In1 P1, P_In-P_In complex, charge -2, C1 symmetry, local vibrational mode: the highest of 10 found about its light atoms, shared by the defect's P and P by r²SCAN (remark: further local modes may be missing) → harm. freq. 492 1/cm, harmonic frequency calculated in the 64-atom host supercell with one k-point 496 1/cm
amorphous Ga-Zn mixed oxide with a molar Ga-to-Zn ratio of 5:1, Zn atom (bonded to 4 O; 2.76 Å from the defect) at two interstitial H from a split H2 (charge 0; as one H on metal and a hydroxyl; the metals nearest to either H are Ga at 1.6 Å, Ga at 2.4 Å, Ga at 2.5 Å, Zn at 2.8 Å and Ga at 3.0 Å) by r²SCAN (remark: such values missed their lab check; a learned potential made the glass; the sign means little, as η is near 1) → ⁶⁷Zn C_Q -12.6 MHz, asymmetry parameter of the nuclear quadrupole interaction 0.97